Calculations on Mo(C<sub>6</sub>H<sub>6</sub>)(CO)<sub>2</sub>* → Mo(C<sub>6</sub>H<sub>6</sub>)(CO)* + CO* on Mo(110) with rev-vdW-DF2 (remark: the saddle has no imaginary mode on a rigid slab; the barrier may be too low, as DFT didn't follow the whole path) yield a Mo–C distance in the transition state, breaking bond of 3.22 Å, a total net Bader charge of the adsorbed species in the TS geometry of -1.99 e and a change in forward activation energy on including zero-point energy of -0.02 eV.